With PBE+rVV10L, we obtain for the (10-10) surface of TaMoN2 [P-3m1] (10.0 Å film) a N(E) within ~0.2 eV of E_F of 0.418 states/eV per atom.